Calculations on tetragonal CuAl3P2Se2 in P-4m2 ((001)-plane biaxial strain: +2%, cell clamped out of plane) with PBEsol yield a lowest zone-centre optic mode frequency (negative when imaginary) of 62.94 cm-1.
With SevenNet-0 (machine-learned potential), we obtain for rhombohedral MgCdZn3Se5 in R3m a lowest zone-centre optic mode frequency (negative when imaginary) of 28.58 cm-1.